First-principles data

| Compound | Symmetry | System | Method | Remark | Formation energy E_f [eV] |
|---|---|---|---|---|---|
| AlGa3Sb4 | No. 8 | neutral Sb vacancy (site 1 of 6), 32-atom cell, chemical potentials of the pure elements | r2SCAN+rVV10+SOC | doubtful: it includes the strain energy of another functional's geometry | 3.23 |
| InAuO2 | No. 166 | neutral Au on the In site, 28-atom cell, chemical potentials of the pure elements | AM05 | doubtful: it includes the strain energy of another functional's geometry | 4.96 |
| Si3GeSn2 | Imm2 | neutral Si interstitial, 30-atom cell, from the pure elements | DFT-PBE | - | 2.02 |
| Al4Ba | No. 139 | neutral Al vacancy (5-fold site), (001) biaxial strain ε = +1.5%, 25-atom cell, Al-rich limit | PET-MAD-S 1.6 (machine-learned potential) | - | 1.27 |
| TiZrSi2 | No. 11 | neutral Zr vacancy, 32-atom cell, chemical potentials of the pure elements | DFT-PBEsol | - | 3.95 |
| LiOH | - | neutral Li vacancy in a sheet, 24-atom cell, chemical potentials of the pure elements | DFT-PBE | - | 4.86 |
| Sr2CaF6 | P-3m1 | neutral Ca vacancy, 36-atom cell, from the pure elements | DFT (LDA) | - | 14.65 |
| AlMoB MAB phase | - | neutral Mo vacancy, 30-atom cell, chemical potentials of the pure elements | DFT-r2SCAN | - | 2.87 |